Simulation summary

compound  space group  theory  result
LaPt$_3$Sb  I4mm  r2SCAN  ε$_2$^inter(0.5 eV) 28; ε$_2$^inter(0.75 eV) 45; ε$_2$^inter(1 eV) 31; ε$_2$^inter(1.25 eV) 35; ε$_2$^inter(1.5 eV) 26; ε$_2$^inter(2 eV) 16
Y$_6$BiSb$_3$Te$_2$  C2/m  r2SCAN+rVV10  ε$_2$^inter(3 eV) 9.8; ε$_2$^inter(5 eV) 10
ordered Mg$_3$In$_{0.75}$Al$_{0.25}$  P4/mmm  r2SCAN  ε$_2$^inter(0.5 eV) 63; ε$_2$^inter(0.75 eV) 24; ε$_2$^inter(1 eV) 58; ε$_2$^inter(1.25 eV) 65; ε$_2$^inter(1.5 eV) 29; ε$_2$^inter(2 eV) 15
IrZn5  Cmmm  r2SCAN  ε$_2$^inter(0.5 eV) 32; ε$_2$^inter(0.75 eV) 38; ε$_2$^inter(1 eV) 47; ε$_2$^inter(1.25 eV) 32; ε$_2$^inter(1.5 eV) 18; ε$_2$^inter(2 eV) 18
L21 Ru$_2$NbAl  -  r2SCAN  ε$_2$^inter(0.5 eV) 6.4; ε$_2$^inter(0.75 eV) 8.5; ε$_2$^inter(1 eV) 11; ε$_2$^inter(1.25 eV) 13; ε$_2$^inter(1.5 eV) 17; ε$_2$^inter(2 eV) 22
Cu$_2$Ag$_3$  C2/m  r2SCAN  ε$_2$^inter(3 eV) 4.2; ε$_2$^inter(5 eV) 4.1
Y$_4$SnN$_3$  P6$_3$/mmc  r2SCAN  ε$_2$^inter(3 eV) 5.8; ε$_2$^inter(5 eV) 6.7
Pd$_4$Au$_4$Bi  I4/mmm  r2SCAN  ε$_2$^inter(3 eV) 11; ε$_2$^inter(5 eV) 6.0
Au$_5$SnGe  P4/mmm  r2SCAN  ε$_2$^inter(0.5 eV) 58; ε$_2$^inter(0.75 eV) 52; ε$_2$^inter(1 eV) 43; ε$_2$^inter(1.25 eV) 32; ε$_2$^inter(1.5 eV) 30; ε$_2$^inter(2 eV) 21
Sc$_2$Ir  Fd$\bar{3}$m  r2SCAN  ε$_2$^inter(3 eV) 14; ε$_2$^inter(5 eV) 8.7
MgZrRhGa  F$\bar{4}$3m  r2SCAN  ε$_2$^inter(3 eV) 14; ε$_2$^inter(5 eV) 8.0
Sc$_3$P$_2$  Pnma  r2SCAN  ε$_2$^inter(3 eV) 11; ε$_2$^inter(5 eV) 8.2